First-principles data

Formula  Space group  Case  Functional  Remark  Result
AlN  P63mc  cleavage through a sheet of Zn on Al sites in the (10-10) plane, wurtzite structure, 1.62 Zn per nm² or 1 per 4 primitive cells of the plane, neutral cell, cut between atomic planes 1.79 Å apart, with Al and N outermost on both sides, with Zn on the relaxed surface after cleaving  DFT-r2SCAN  may depend on the slab's thickness; may be a surface state  vacuum-referenced binding energy of the highest occupied state of the Zn-bearing face 5.61 eV
boron nitride(100) surface  F-43m  18.0 Å slab, with a stepped cut in a cell of 5.11 × 5.11 Å  DFT-r2SCAN  may depend on the slab's thickness; may be a surface state  ionization potential (IP) of the highest occupied state 6.35 eV
hafnium(IV) oxide(100) surface  Pca2₁  polar orthorhombic structure, axes b < c < a, 15.7 Å slab, cut between atomic planes 0.17 Å apart, with O outermost on both sides, reconstructed in a cell of 7.13 × 7.13 Å  DFT-r2SCAN  may depend on the slab's thickness; not fully relaxed; may be a surface state  IP (minimum of 2 distinct values) 7.60 eV; ionization potential, higher of its 2 distinct values 7.68 eV
titanium(IV) oxide(001) surface  P4₂/mnm  rutile-type structure, 17.7 Å slab, relaxed in the 1×1 cell, cut between atomic planes 1.48 Å apart, with Ti and O outermost on both sides  DFT-r2SCAN  may depend on the slab's thickness; may be a surface state  ionization potential (IP) of the highest occupied state 5.79 eV